First-principles data

compound & system & method & remark & result \\
\hline
dissociation of adsorbed C$_2$H$_2$ into 2 adsorbed CH on the Co/Si-terminated CoSi$_2$(110) surface & - & rev-vdW-DF2 & not checked against measurements & surface reaction energy ΔE, each adsorbate in its own cell 0.26 eV \\
the reaction CoO(Me-amd)* → CoO* + Me-amd* on Co(0001) & Me-amd: N,N'-dimethylacetamidinate & optB88-vdW//rev-vdW-DF2 & this method puts whole depositions too far uphill & surface reaction energy ΔE, each adsorbate in its own cell 0.47 eV \\
glassy InGaZnO$_4$ & reaction Zn-O + HBr → Zn-Br + H-O of one molecule with one Zn-O bond, one Zn–O bond (2.05 Å, chosen for a low saddle-point energy), Zn under attack 4-fold coordinated by O, leaving O shared by 2 Ga and 2 Zn at 99°, 113° and 126° to the bond & r2SCAN+rVV10 & this method missed its lab check on reaction energies; a learned potential made the glass; other bonds change too; the search is unsure in glasses with a metal; the molecule falls apart with no barrier & product-state energy with the free molecule plus empty glass as the zero of energy (negative = more stable) -0.20 eV \\
Ge(110), with one H on each top Ge atom & etch step (*Ge)(*GeH)GeF2 + F2(g) → (*GeH)GeF3 + *GeF (F2 breaking the Ge-Ge back bond; once the site has reacted with 1 HF), 1.36 nm² cell & HSE06-D3(BJ)//r2SCAN+rVV10 & not checked against measurements & E$_{rxn}$ (product minus isolated reactants) -6.41 eV \\
clean Si(001)-2×1, strained by −1.5% in its plane & reaction Ga (adatom) + Si (top layer) → Ga (top layer) + Si (adatom) (an adatom's exchange into the top layer), 2.29 nm² cell & rev-vdW-DF2//r2SCAN+rVV10 & not checked against measurements & reaction energy 0.69 eV \\
elementary step HCOOH* → HCO* + OH* over Ir(211) in the presence of 9.1 preadsorbed CO species per nm² & slab cell with a surface area of 1.09 nm² & RPBE//rev-vdW-DF2 & not checked against measurements & surface reaction energy ΔE, each adsorbate in its own cell 0.89 eV \\
reaction Ni(iPr-amd)* + H* → Ni* + HiPr-amd* on Ni/Si-terminated NiSi(010) (axes b < a < c) & HiPr-amd: N,N'-diisopropylacetamidine, iPr-amd: N,N'-diisopropylacetamidinate & r2SCAN+rVV10//rev-vdW-DF2 & this method puts whole depositions too far uphill & surface reaction energy ΔE, each adsorbate in its own cell 0.34 eV \\
SiH$_2$I$_2$* → SiHI$_2$* + H* on Co/Si-terminated CoSi(100) with 2.6 acac per nm² & 1.56 nm² cell, acac: acetylacetonate & optB88-vdW//rev-vdW-DF2 & not checked against measurements; it may split as it lands & surface reaction energy ΔE, each adsorbate in its own cell -0.15 eV \\
reaction Al(EtCp)Cl* → AlCl* + (EtCp)* on Al/Ru-terminated RuAl(110) & - & optB88-vdW//rev-vdW-DF2 & this method puts whole depositions too far uphill; an adsorbate's ring lies on the surface, and has nearly left its metal & surface reaction energy ΔE, each adsorbate in its own cell -0.24 eV \\
the reaction MoCl4* + Si* → MoCl3* + SiCl* on Mo/Si-terminated tetragonal MoSi2(110) & - & RPBE//rev-vdW-DF2 & this method puts whole depositions too far uphill & surface reaction energy ΔE, each adsorbate in its own cell 0.39 eV \\
clean InP (110) & reaction Sb (adatom) + P (top layer) → Sb (top layer) + P (adatom) (an adatom's exchange into the top layer), in-plane supercell area 1.47 nm² & rev-vdW-DF2//r2SCAN+rVV10 & not checked against measurements & reaction energy 0.53 eV \\
unpassivated ZrN(100) surface & etch step *Zr + *NH2 + HBr(g) → *Zr-Br + NH3(g) (HBr turning NH2 into NH3; once the site has reacted with 2 HBr), 1.36 nm² slab cell & rev-vdW-DF2//r2SCAN+rVV10 & not checked against measurements; other bonds change too & reaction energy at infinite separation of both reactants and products -1.37 eV \\
otherwise clean Si$_{0.5}$Ge$_{0.5}$(001)-2×1 with its in-plane lattice constant fixed to that of Si (strain −2.0%) & reaction BCl* → B* + Cl* (decomposition of an adsorbed fragment; the group's Cl moves to a surface Ge atom that is bonded to its site) bridging neighbouring atoms of two dimers in one row (Si and Si), in-plane supercell area 2.36 nm² & RPBE//r2SCAN+rVV10 & not checked against measurements; a state with two lone dangling bonds may have a lower, spin-polarized form; one random arrangement of the alloy; the reference surface relaxed to a lower form & reaction energy 0.37 eV \\
glassy AlN & reaction Al-N + H2S → Al-SH + H-N of one molecule with one Al-N bond, attack on Al bonded to 4 N, cleaving one typical 1.87 Å bond to N that links 3 Al, at 110° and 114° to that bond & PBE0-D3(BJ) on r2SCAN+rVV10 geometries & the same calculation in r2SCAN+rVV10 missed its lab check on reaction energies; a learned potential made the glass; other bonds change too; the search is unsure in glasses with a metal; the molecule falls apart with no barrier; the attacked bond doesn't fully break & product-state energy with the free molecule plus empty glass as the zero of energy (negative = more stable) 2.82 eV \\
glassy TiO$_2$ & reaction Ti-O + HCl → Ti-Cl + H-O of one molecule with one Ti-O bond, attack on Ti bonded to 6 O, cleaving one typical 2.03 Å bond to O that links 3 Ti, at 107° and 118° to that bond & r2SCAN+rVV10 & this method missed its lab check on reaction energies; a learned potential made the glass; other bonds change too; the search is unsure in glasses with a metal; the molecule splits at another bond first & product-state energy with the free molecule plus empty glass as the zero of energy (negative = more stable) 1.22 eV \\
glassy TeO$_2$ & reaction Te-O + H2O → Te-OH + H-O of one molecule with one Te-O bond, for one representative 2.02 Å Te–O bond, attacked Te coordinated by 4 O, leaving O by 2 Te, Te–O–Te angle 119° & rev-vdW-DF2 on r2SCAN+rVV10 geometries & the same calculation in r2SCAN+rVV10 missed its lab check on reaction energies; a learned potential made the glass; the attacked bond doesn't fully break & product-state energy with the free molecule plus empty glass as the zero of energy (negative = more stable) 0.53 eV \\